First-principles data

1. CaN₂W (P6₃/mmc): DFT-HSE06 computed bandgap 0.69 eV
2. Y6Ge4SiTe (P21/m): DFT-r2SCAN enthalpy of formation -1.08 eV/atom
3. C₂Nd₂₈O₄₁ (P3): DFT-r2SCAN (remark: 4f moments left out) magnetization M 0.00 μB/atom
4. Bi₄InK₅S₈Se₂ (R3̄m): DD-RSH-CAM with spin-orbit coupling computed Eg^dir − Eg (DD-RSH-CAM) 0.03 eV